binary-encounter-Bethe (BEB) theory on G0W0 levels//ωB97X-D3(BJ) predicts that gaseous Sn(O)H (name: hydridooxotin) (remark: not checked against measurements) has a rate coefficient for ionization by electron impact (Maxwell–Boltzmann distribution, k_BT_e = 2 eV) of 2.6e-16 m³/s, a rate coefficient for ionization by electron impact (Maxwell–Boltzmann distribution, k_BT_e = 3 eV) of 1.9e-15 m³/s, a rate coefficient for ionization by electron impact (Maxwell–Boltzmann distribution, k_BT_e = 5 eV) of 1.1e-14 m³/s and a rate coefficient for ionization by electron impact (Maxwell–Boltzmann distribution, k_BT_e = 10 eV) of 5.2e-14 m³/s.
binary-encounter-Bethe (BEB) theory on G0W0 levels//ωB97X-D3(BJ) predicts that gaseous NiMe2(cod) (name: (1,5-cyclooctadiene)dimethylnickel) (remark: not checked against measurements) has a rate coefficient for ionization by electron impact (Maxwell–Boltzmann distribution, k_BT_e = 2 eV) of 1.3e-15 m³/s, a rate coefficient for ionization by electron impact (Maxwell–Boltzmann distribution, k_BT_e = 3 eV) of 8.3e-15 m³/s, a rate coefficient for ionization by electron impact (Maxwell–Boltzmann distribution, k_BT_e = 5 eV) of 4.7e-14 m³/s and a rate coefficient for ionization by electron impact (Maxwell–Boltzmann distribution, k_BT_e = 10 eV) of 2.3e-13 m³/s.
binary-encounter-Bethe (BEB) theory on G0W0 levels//ωB97X-D3(BJ) gives gaseous WSF4 (name: tetrafluorosulfidotungsten) (remark: not checked against measurements) a rate coefficient for ionization by electron impact (Maxwell–Boltzmann distribution, k_BT_e = 2 eV) of 9.6e-17 m³/s, a rate coefficient for ionization by electron impact (Maxwell–Boltzmann distribution, k_BT_e = 3 eV) of 1.1e-15 m³/s, a rate coefficient for ionization by electron impact (Maxwell–Boltzmann distribution, k_BT_e = 5 eV) of 9.6e-15 m³/s and a rate coefficient for ionization by electron impact (Maxwell–Boltzmann distribution, k_BT_e = 10 eV) of 6.2e-14 m³/s.
binary-encounter-Bethe (BEB) theory on Hartree-Fock orbitals with an ωB97M-V threshold predicts that gaseous VCp(OH) (name: (cyclopentadienyl)(hydroxo)vanadium) (remark: not checked against measurements) has a rate coefficient for ionization by electron impact (Maxwell–Boltzmann distribution, k_BT_e = 2 eV) of 6.6e-16 m³/s, a rate coefficient for ionization by electron impact (Maxwell–Boltzmann distribution, k_BT_e = 3 eV) of 4.2e-15 m³/s, a rate coefficient for ionization by electron impact (Maxwell–Boltzmann distribution, k_BT_e = 5 eV) of 2.4e-14 m³/s and a rate coefficient for ionization by electron impact (Maxwell–Boltzmann distribution, k_BT_e = 10 eV) of 1.1e-13 m³/s.
binary-encounter-Bethe (BEB) theory on G0W0 levels//ωB97X-D3(BJ) gives gaseous Hf(SiH3)Cl3 (name: trichloro(silyl)hafnium) (remark: not checked against measurements) a rate coefficient for ionization by electron impact (Maxwell–Boltzmann distribution, k_BT_e = 2 eV) of 4.2e-16 m³/s, a rate coefficient for ionization by electron impact (Maxwell–Boltzmann distribution, k_BT_e = 3 eV) of 3.8e-15 m³/s, a rate coefficient for ionization by electron impact (Maxwell–Boltzmann distribution, k_BT_e = 5 eV) of 2.7e-14 m³/s and a rate coefficient for ionization by electron impact (Maxwell–Boltzmann distribution, k_BT_e = 10 eV) of 1.4e-13 m³/s.
binary-encounter-Bethe (BEB) theory on G0W0 levels//ωB97X-D3(BJ) predicts that gaseous Rh(C5Me5)(CO)2 (name: dicarbonyl(pentamethylcyclopentadienyl)rhodium) (remark: not checked against measurements) has a rate coefficient for ionization by electron impact (Maxwell–Boltzmann distribution, k_BT_e = 2 eV) of 1.8e-15 m³/s, a rate coefficient for ionization by electron impact (Maxwell–Boltzmann distribution, k_BT_e = 3 eV) of 1.1e-14 m³/s, a rate coefficient for ionization by electron impact (Maxwell–Boltzmann distribution, k_BT_e = 5 eV) of 5.8e-14 m³/s and a rate coefficient for ionization by electron impact (Maxwell–Boltzmann distribution, k_BT_e = 10 eV) of 2.8e-13 m³/s.
binary-encounter-Bethe (BEB) theory on G0W0 levels//ωB97X-D3(BJ) predicts that gaseous Rh(acac)2 (name: bis(acetylacetonato)rhodium) (remark: not checked against measurements) has a rate coefficient for ionization by electron impact (Maxwell–Boltzmann distribution, k_BT_e = 2 eV) of 1.4e-15 m³/s, a rate coefficient for ionization by electron impact (Maxwell–Boltzmann distribution, k_BT_e = 3 eV) of 9.7e-15 m³/s, a rate coefficient for ionization by electron impact (Maxwell–Boltzmann distribution, k_BT_e = 5 eV) of 5.6e-14 m³/s and a rate coefficient for ionization by electron impact (Maxwell–Boltzmann distribution, k_BT_e = 10 eV) of 2.7e-13 m³/s.
binary-encounter-Bethe (BEB) theory on G0W0 levels//ωB97X-D3(BJ) predicts that gaseous MoH2F4 (name: tetrafluorodihydridomolybdenum) (remark: not checked against measurements) has a rate coefficient for ionization by electron impact (Maxwell–Boltzmann distribution, k_BT_e = 2 eV) of 4.4e-17 m³/s, a rate coefficient for ionization by electron impact (Maxwell–Boltzmann distribution, k_BT_e = 3 eV) of 6.2e-16 m³/s, a rate coefficient for ionization by electron impact (Maxwell–Boltzmann distribution, k_BT_e = 5 eV) of 6.3e-15 m³/s and a rate coefficient for ionization by electron impact (Maxwell–Boltzmann distribution, k_BT_e = 10 eV) of 4.6e-14 m³/s.
binary-encounter-Bethe (BEB) theory on G0W0 levels//ωB97X-D3(BJ) gives gaseous YI3 (name: yttrium triiodide) (remark: not checked against measurements) a rate coefficient for ionization by electron impact (Maxwell–Boltzmann distribution, k_BT_e = 2 eV) of 1.2e-15 m³/s, a rate coefficient for ionization by electron impact (Maxwell–Boltzmann distribution, k_BT_e = 3 eV) of 8.7e-15 m³/s, a rate coefficient for ionization by electron impact (Maxwell–Boltzmann distribution, k_BT_e = 5 eV) of 4.8e-14 m³/s and a rate coefficient for ionization by electron impact (Maxwell–Boltzmann distribution, k_BT_e = 10 eV) of 2e-13 m³/s.
binary-encounter-Bethe (BEB) theory on G0W0 levels//ωB97X-D3(BJ) gives gaseous Ir(C5Me5) (name: (pentamethylcyclopentadienyl)iridium) (remark: not checked against measurements; a ground state's spin is unsure) a rate coefficient for ionization by electron impact (Maxwell–Boltzmann distribution, k_BT_e = 2 eV) of 3.8e-15 m³/s, a rate coefficient for ionization by electron impact (Maxwell–Boltzmann distribution, k_BT_e = 3 eV) of 1.7e-14 m³/s, a rate coefficient for ionization by electron impact (Maxwell–Boltzmann distribution, k_BT_e = 5 eV) of 7.6e-14 m³/s and a rate coefficient for ionization by electron impact (Maxwell–Boltzmann distribution, k_BT_e = 10 eV) of 3.1e-13 m³/s.
binary-encounter-Bethe (BEB) theory on G0W0 levels//ωB97X-D3(BJ) predicts that gaseous VO2Br (name: bromodioxovanadium) (remark: not checked against measurements) has a rate coefficient for ionization by electron impact (Maxwell–Boltzmann distribution, k_BT_e = 2 eV) of 1.8e-16 m³/s, a rate coefficient for ionization by electron impact (Maxwell–Boltzmann distribution, k_BT_e = 3 eV) of 1.8e-15 m³/s, a rate coefficient for ionization by electron impact (Maxwell–Boltzmann distribution, k_BT_e = 5 eV) of 1.3e-14 m³/s and a rate coefficient for ionization by electron impact (Maxwell–Boltzmann distribution, k_BT_e = 10 eV) of 6.9e-14 m³/s.
binary-encounter-Bethe (BEB) theory on G0W0 levels//ωB97X-D3(BJ) predicts that gaseous SnF4(NHMe2) (name: (dimethylamine)tetrafluorotin) (remark: not checked against measurements) has a rate coefficient for ionization by electron impact (Maxwell–Boltzmann distribution, k_BT_e = 2 eV) of 7e-17 m³/s, a rate coefficient for ionization by electron impact (Maxwell–Boltzmann distribution, k_BT_e = 3 eV) of 1e-15 m³/s, a rate coefficient for ionization by electron impact (Maxwell–Boltzmann distribution, k_BT_e = 5 eV) of 1.1e-14 m³/s and a rate coefficient for ionization by electron impact (Maxwell–Boltzmann distribution, k_BT_e = 10 eV) of 7.6e-14 m³/s.